Computed values

tetragonal BaMg<sub>2</sub>Bi<sub>2</sub> in No. 139
functional: mBEEF
hole effective mass (harmonic mean over directions): 0.125 m0

monoclinic Gd<sub>2</sub>Si<sub>2</sub>O<sub>7</sub>(010) surface in No. 14, 16.5 Å slab
functional: r2SCAN meta-GGA
VBM depth below vacuum: 6.35 eV

tetragonal HfTi<sub>3</sub>Pd<sub>2</sub> in No. 99, neutral Pd vacancy (8-fold site), cell size N<sub>atoms</sub> = 24
functional: rev-vdW-DF2
density of states within about 0.4 eV of the Fermi energy: 0.864 states/eV per atom

PtPd3Bi8 in R-3
functional: PET-OMAD-S (machine-learned potential)
cell volume per atom: 25.2 Å^3/atom

monoclinic Mg<sub>2</sub>Cd<sub>4</sub>Zn<sub>2</sub>PTe<sub>7</sub> in No. 8, widely separated impurity pair
functional: vdW-DF2
remark: doubtful: it includes the strain energy of another functional's geometry
pair association energy (negative favors association): -0.006 eV

monoclinic Bi<sub>2</sub>TeSe<sub>2</sub> in No. 8
functional: GFN1-xTB (tight binding)
bulk modulus B<sub>0</sub>: 46 GPa

triclinic Au<sub>4</sub>InSi in No. 2
functional: MACE-MPA-0 (machine-learned potential)
formation energy per atom: -0.06 eV/atom

orthorhombic CaSn<sub>2</sub>O<sub>3</sub> in No. 62
functional: rVV10
formation energy per atom: -2.01 eV/atom

face-centered cubic Rh, substitutional Co, site fraction 1/27
functional: r²SCAN+rVV10
density of states within about 0.4 eV of the Fermi energy: 1.312 states/eV per atom
degree of spin polarisation around E<sub>F</sub>: 4.85 %
net magnetic moment of the simulation cell (spin only): 3.463 Bohr magnetons
maximum atom-resolved spin moment: 2.184 Bohr magnetons

hexagonal Au<sub>5</sub>Ag(10-10) surface in No. 189, 4.3 Å slab
functional: HSE06 hybrid DFT
theoretical E<sub>g</sub>: 0.00 eV

SrCaPI in R3m, neutral P vacancy, 28-atom cell, from the pure elements
functional: AM05
remark: doubtful: it includes the strain energy of another functional's geometry
energy of formation: 4.25 eV

monoclinic MgSn<sub>2</sub>ZnO<sub>4</sub> in No. 6, N atom occupying an O lattice site (site 1 of 4), site fraction 1/16
functional: r²SCAN+rVV10
net magnetic moment of the simulation cell (spin only): 1 Bohr magnetons
maximum atom-resolved spin moment: 0.284 Bohr magnetons